First-principles data

Task: estimate the r2SCAN meta-GGA result for an O atom (bonded to 1 Ga and 2 Zn; 2.87 Å from the defect) at interstitial H (charge -1; as a hydroxyl; nearest metals Ga at 2.4 Å, Zn at 2.5 Å, Zn at 2.9 Å, Zn at 2.9 Å and Ga at 3.1 Å) in amorphous InGaZnO4 (cooled at 3 K/ps) (remark: not checked against measurements; a learned potential made the glass; metals trap two of the electrons, and in HSE06 such forms are almost never as stable as charge +1; without the cell's charged background, about 0.2 eV higher per unit of positive charge; with the core hole its sign may differ).
Answer: initial-state O 1s binding energy relative to the average for oxygen in the defect-free film -0.14 eV and initial-state ΔBE(O 1s) vs. the same atom without the defect 0.15 eV

Task: estimate the transition-state theory on optB88-vdW//r2SCAN+rVV10 result for MoCl5 adsorbed on a full inhibitor layer of dichlorodimethylsilane (bound by SiMe2Cl2 + H* → SiC2H6Cl* + HCl; 2.8 per nm²), less one molecule per cell, on amorphous SiO2 with 4.1 OH per nm² (1.45 nm² cell, gas at 10 Pa) (remark: not checked against measurements; one patch of a glass that a learned potential made; the slab has a lower form; with estimated vibrations).
Answer: log₁₀ of the equilibrium fractional surface coverage of the undissociated molecule at 400 °C, reactions excluded -7.1

Q: What does HSE06-D3//r2SCAN+rVV10 give for HfCp(NMe2)3 adsorbed on Si(111), with one CH3 on each top Si atom (coverage 0.87 per nm², intact) (remark: not checked against measurements)?
A: The electronic adsorption energy ΔE_ads, exothermic negative is -0.60 eV.

Q: What does HSE06 hybrid DFT give for Ru on Hf's site in monoclinic HfO2 [P21/c] (net spin 1 μB at charge -3 and 0 μB at charge -4, in a metastable form at charge -3) (remark: one charge is never the lowest (negative U); a lower electronic state was found; such values missed their lab check)?
A: The Franck–Condon shift d_FC in charge state -3, from the geometry of charge state -4 is 1.69 eV and the Franck–Condon shift d_FC in charge state -4, from the geometry of charge state -3 is 1.82 eV.

Task: estimate the rev-vdW-DF2 result for SiH3N(CH3)2(ads) → N(CH3)2(ads) + SiH3(ads) on mixed-terminated (Co/Si) CoSi(100) (remark: this method missed its lab check; it probably has a faster way to split).
Answer: barrier height from the adsorbed reactant to the transition state 1.02 eV and apparent activation energy relative to the gas-phase reactant -1.03 eV

Task: estimate the ωB97M-V without VV10//ωB97X-D3(BJ) result for gaseous Si(OMe)3(StBu) (name: (tert-butanethiolato)trimethoxysilane) (remark: not checked against measurements).
Answer: mean static electronic polarizability ⟨α⟩ 21.2 Å³

Task: estimate the r2SCAN on r2SCAN+rVV10 geometries result for a C atom (bonded to H, 2 C and Mg; C-C 1.41 to 1.42 Å, C-Mg 2.46 Å; one of 2 alike) of intact adsorbed MgCp2 on pristine (0001) facet of α-phase Al2O3 (adsorbed at an areal density of 0.73/nm²) (remark: partly dissociated, with a bond stretched by over 18%).
Answer: ground-state Bader charge of C -0.21 e, final-state Bader charge of C, including the core-hole charge -1.29 e, Bader electrons gained by the adsorbate upon core-hole creation (overestimates the charge transfer) 0.12 and max–min spread in initial-state C 1s chemical shifts among like atoms 0.14 eV

Task: estimate the optB88-vdW//rev-vdW-DF2 result for the surface reaction MoOCl4_ads → MoOCl3_ads + Cl_ads on Mo(110) with 5.3 × 10¹⁴ cm⁻² of preadsorbed Cl (surface cell area 1.12 nm²) (remark: the same calculation in rev-vdW-DF2 missed its lab check on clean surfaces' barriers; the layer rearranges into a higher form than its reference, and a lower one may exist; it may split as it lands).
Answer: barrier height from the adsorbed reactant to the transition state 0.37 eV and reverse activation barrier from the separately adsorbed products 0.91 eV

Q: What does RPBE//rev-vdW-DF2 give for the reaction Ta((CH3)3CN)(N(CH3)2)2(NH3)* → Ta((CH3)3CN)(N(CH3)2)2* + NH3* on N-terminated ε-TaN(10-11) (remark: this method puts whole depositions too far uphill)?
A: The surface reaction energy ΔE, each adsorbate in its own cell is -1.28 eV.

Task: estimate the PBE0-D3(BJ) on r2SCAN+rVV10 geometries result for the reaction Si-N + NH3 → Si-NH2 + H-N of one molecule with one Si-N bond in hydrogenated amorphous silicon carbon nitride (SiCN:H) with 21 at.% H (model composition Si46N32C26H28) (at one 1.79 Å bond picked for a low transition state and for a low product, with the attacked Si bonded to 1 H and 3 N, and the leaving N to 3 Si at angles of 89° and 120° to the bond) (remark: the glass is a bond-switching model; this glass's gap and easiest reactions may be those of defects; the molecule falls apart with next to no barrier).
Answer: calculated supercell band gap at Γ in the product state 3.30 eV

Q: What does PBE0-D3(BJ) give for the gas-phase reaction BMe2(OiPr) → BMe(OiPr) + Me (remark: not checked against measurements)?
A: The ΔH_diss(298 K) of the bond is 414.7 kJ/mol and the ΔS(298 K, 1 bar) for the reaction is 165 J/(mol K).

Q: What does harmonic transition-state theory on r2SCAN+rVV10//rev-vdW-DF2 give for the reaction Ru(chd)(CO)* → Ru(chd)* + CO* on Ru(10-15) (chd: 1,3-cyclohexadiene) (remark: the same calculation in rev-vdW-DF2 missed its lab check on barriers)?
A: The log10 k_fwd (s⁻¹) at 200 °C is 11.3, the log10 k_fwd (s⁻¹) at 300 °C is 11.8, the log10 k_fwd (s⁻¹) at 400 °C is 12.1 and the log10 of the reverse rate constant in s⁻¹ at 300 °C, per site at unit coverages is 8.3.